Computed values

Within RPBE + harmonic transition-state theory on rescaled rev-vdW-DF2 geometries and vibrations, boron in-diffusion at Mo(110) (1.8 × 10¹⁴ B atoms/cm², migration from the most favorable site no deeper than 2.15 Å to the most favorable one 2.15–4.3 Å deep) (remark: not checked against measurements) is found to have a lg(k/s⁻¹) at 200 °C of -4.8, a lg(k/s⁻¹) at 300 °C of -1.6 and a lg(k/s⁻¹) at 400 °C of 0.7.

The reaction Ga* + 3 F* + Hhfac(g) → Ga vacancy + GaF2(hfac)(g) + HF(g) at a top Ga atom (originally bonded to 3 F and 2 O) on fluorinated β-Ga2O3(010), with 11.6 F per nm² (1.37 nm² cell) was studied in ωB97M-V//r2SCAN+rVV10 (remark: r2SCAN+rVV10 missed its lab check on which materials etch; the surface is metastable, as it has a lower form), where its overall reaction energy per removed atom equals 4.07 eV.

Within scalar-relativistic r2SCAN, a two-atom system of uncharged Ni and Pb in free space (lowest state found, E(AB) − E(A) − E(B)) (remark: not checked against measurements; lacks spin-orbit coupling, which matters here) is found to have an energy relative to the separated atoms at R = 1 Å of 191.6 eV, an energy relative to the separated atoms at R = 1.1 Å of 121.1 eV, an energy relative to the separated atoms at R = 1.2 Å of 76.28 eV, an energy relative to the separated atoms at R = 1.3 Å of 48.05 eV, an energy relative to the separated atoms at R = 1.4 Å of 30.27 eV and an energy relative to the separated atoms at R = 1.5 Å of 18.56 eV.

The reaction Hf(MeCp)2Me(OMe) → Hf(MeCp)2(OMe)* + Me* (Hf(MeCp)2Me(OMe) = methoxo(methyl)bis(methylcyclopentadienyl)hafnium) at a full inhibitor layer of trimethoxy(propyl)silane (bound by Si(nPr)(OMe)3 → SiC5H13O2* + CH2O* + ½ H2; 2.0 per nm²) on pristine W(110) (1.48 nm² supercell) was studied in r2SCAN+rVV10 (remark: not checked against measurements; a product has no bond to the surface, and might desorb; the inhibitors move aside, over an unknown barrier), where its energy of the adsorbed products relative to the separated reactants equals -0.40 eV.